crystal, case, theory, remark, result
a-HfO2 with an OH site density of 6.7 sites/nm², "acetone adsorbed, A = 1.19 nm² per cell", rev-vdW-DF2//r²SCAN+rVV10, not checked against measurements; one patch of a glass that a learned potential made, molecular adsorption energy (negative if bound) -0.89 eV
clean Ru(0001), "reaction Ru(EtCp)2 → C14H17Ru* + H* (by C-H scission; Ru(EtCp)2 = bis(ethylcyclopentadienyl)ruthenium) at a full inhibitor layer of 1-octanethiol (bound by OctSH → C8H17S* + ½ H2; 5.7 per nm²), A = 1.57 nm², P = 10 Pa", transition-state theory on rev-vdW-DF2//r²SCAN+rVV10, "not checked against measurements; from a constrained structure, not a true saddle; the inhibitors move aside, over an unknown barrier; with estimated vibrations", log10 of the rate constant of the reaction from the adsorbed state in s⁻¹ (250 °C) -69.8